r²SCAN gives interstitial Ti in HfZrO4 (P-1) (an ordered alloy) (remark: the spin is unsure; a lower state may be missing) a local moment on the Ti atom (charge -1, in its PAW sphere) of 0.36 μB.